Calculated properties

Crystal	Symmetry	Case	Method	Lowest optical phonon at the zone centre (negative if imaginary) [cm⁻¹]
Au2Cu2SnSb	I4mm	biaxially strained by -1% in the (001) plane	GGA-PBEsol	38.58